Compound	Symmetry	Method	Remark	Bulk modulus [GPa]
chalcopyrite CdGeP2	I-42d	SevenNet-0 (machine-learned potential)	-	61
MgTa<sub>2</sub>Se<sub>4</sub>	#58	PET-MAD-S 1.6+D3(BJ) (machine-learned potential)	-	80
Pt<sub>2</sub>PdNi<sub>5</sub>	#160	MACE-MPA-0 (machine-learned potential)	-	210
SrPdNiAl<sub>5</sub>	#44	PET-OMat-S (machine-learned potential)	-	74
Co<sub>5</sub>Pt<sub>2</sub>	#12	EAM (force field)	-	200
Y<sub>2</sub>Au<sub>2</sub>Bi	#127	PBEsol	-	87
NaAg<sub>2</sub>PS<sub>4</sub>	#121	r2SCAN	-	45
MgAg<sub>2</sub>SiSe<sub>4</sub>	#121	optB88-vdW	-	53
GaSi<sub>2</sub>P	#122	PET-OMat-S+D3(BJ) (machine-learned potential)	-	85
Cs2BaCdHgS4	Cm	r2SCAN	-	23
Lu5ScAl2N	I4mm	r2SCAN	-	75
SrZn<sub>3</sub>	#12	PBEsol	doubtful: it relaxed to a cell whose proportions differ from the given one's by over 8%	53
Nb<sub>2</sub>VCr	#5	r2SCAN	-	193
Sc<sub>3</sub>PtZn<sub>3</sub>Si<sub>2</sub>	#189	PBEsol	-	116
Cs<sub>3</sub>K<sub>2</sub>AuAs<sub>2</sub>	#166	PET-MAD-S 1.6 (machine-learned potential)	-	19
MgBeSi<sub>2</sub>As<sub>4</sub>	#82	PET-OMAD-S (machine-learned potential)	-	69